DFT results

Calculations on Si₇C₃Ge₄ in R3m, rhombohedral with DFT (r2SCAN) yield a density of states within about 0.4 eV of the Fermi level of 0.101 states/eV per atom.